Crystal & Case & Method & Remark & Result \\
\hline
cleavage of the Si–N bond of the silicon nitride cluster model SiF3-NHSiH3 by H3PO4 in aqueous solution & 4 further explicit waters, etchant at 1 mol/L, associative path & PBE0-D3(BJ)/SMD//B3LYP-D4 & this method missed its lab check & relative Gibbs energy of intermediate 4 (adduct, 25 °C, separated reactants taken as zero) -25.0 kJ mol⁻¹; Gibbs free energy of the fifth transition state (Si–N bond cleavage) relative to the separated reactants at 25 °C 10.2 kJ mol⁻¹; relative Gibbs energy of the post-reaction complex (25 °C, separated reactants as zero) -43.1 kJ mol⁻¹ \\
the aqueous cleavage of the Si-N bond of Si(CH3)(NH2)2-NHSiH3 (a cluster model of SiCN) by two HF & 3 further explicit waters, etchant at 1 mol/L, its parts already together, associative path & ωB97M-V/SMD//B3LYP-D4 & this method missed its lab check & relative Gibbs energy of intermediate 4 (adduct, 25 °C, separated reactants taken as zero) -56.4 kJ mol⁻¹; free energy of the fifth transition state (hydrogen transfer) with respect to the isolated reactants at 25 °C -46.3 kJ mol⁻¹; G(fifth intermediate, adduct) − G(separated reactants) at 25 °C -49.3 kJ mol⁻¹; ΔG(isolated reactants → TS6) at 25 °C with the Si-N bond breaking in TS6 -46.2 kJ mol⁻¹; relative Gibbs energy of the post-reaction complex (25 °C, separated reactants as zero) -105.6 kJ mol⁻¹ \\
the aqueous cleavage of the Ge-O bond of Ge(OH)F2-OSiH3 (a cluster model of SiGe's oxide) by H2O2 (keeping its O-O bond) & 3 further explicit waters, etchant at 1 mol/L, associative path & ωB97M-V/C-PCM//B3LYP-D4 & this method missed its lab check & relative Gibbs energy of intermediate 4 (adduct, 25 °C, separated reactants taken as zero) 15.6 kJ mol⁻¹; Gibbs free energy of the fifth transition state (Ge–O bond cleavage) relative to the separated reactants at 25 °C 28.5 kJ mol⁻¹; relative Gibbs energy of the post-reaction complex (25 °C, separated reactants as zero) 20.9 kJ mol⁻¹ \\
NH3-assisted hydrolysis of the Si–N bond in the silicon oxynitride cluster model Si(OSiH3)(NH2)2-NHSiH3 in aqueous solution & 3 further explicit waters, etchant at 1 mol/L, associative path & LC-ωPBE-D3(BJ)/SMD//B3LYP-D4 & this method missed its lab check & relative Gibbs energy of intermediate 4 (adduct, 25 °C, separated reactants taken as zero) 36.8 kJ mol⁻¹; G(fifth intermediate, adduct) − G(separated reactants) at 25 °C 13.6 kJ mol⁻¹; ΔG(isolated reactants → TS6) at 25 °C with the Si-N bond breaking in TS6 23.8 kJ mol⁻¹; relative Gibbs energy of the post-reaction complex (25 °C, separated reactants as zero) -35.1 kJ mol⁻¹ \\
acidic Si–O hydrolysis (cluster: SiF3-OSi(OH)3, model for: SiO2, etchant: aq. H3O⁺) & 2 further explicit waters, etchant at 1 mol/L, associative path & LC-ωPBE-D3(BJ)/SMD//B3LYP-D4 & this method missed its lab check; probably too high, as the hydronium must stay beside the bond & relative Gibbs energy of intermediate 4 (adduct, 25 °C, separated reactants taken as zero) 64.0 kJ mol⁻¹; Gibbs free energy of the fifth transition state (Si–O bond cleavage) relative to the separated reactants at 25 °C 74.9 kJ mol⁻¹; relative Gibbs energy of the post-reaction complex (25 °C, separated reactants as zero) 49.5 kJ mol⁻¹ \\